Computed values

trigonal BiGaO3 (space group P3_1, trigonal)
functional: r2SCAN
volume: 12.6 Å3/atom

orthorhombic NbFeSi (space group Pnma, orthorhombic)
functional: PBEsol
volume: 13.2 Å3/atom